DFT results

TASK run on N_O with an additional H near the a-SiO2/a-InGaZnO4 interface, model 2, 1.8 Å deep in a-SiO2, measured from interface 1 (remark: one site in one model; shallow levels aren't counted) finished: charge state stable throughout the band gap of amorphous InGaZnO4 = 0.00 e